Calculated properties

With DFT (r2SCAN), we obtain for AgAu4Ga2 in C2/m a partial DOS of Ag 4d states at E$_F$ per eV and Ag atom of 0.042, a partial DOS of Au 5d states at E$_F$ per eV and Au atom of 0.075, a partial DOS of Ga 4s states at E$_F$ per eV and Ga atom of 0.079 and a partial DOS of Ga 4p states at E$_F$ per eV and Ga atom of 0.31.